Computed values

RhSn<sub>3</sub> (Cmce), 119Sn nuclear gamma resonance (NGR) spectrum; r²SCAN; ⟨δ⟩ relative to CaSnO<sub>3</sub> or SnO<sub>2</sub>: 2.19 mm/s
K2Mg5Sn3 (I4/mmm), 119Sn Mössbauer spectrum; r²SCAN; ⟨δ⟩ relative to CaSnO<sub>3</sub> or SnO<sub>2</sub>: 1.98 mm/s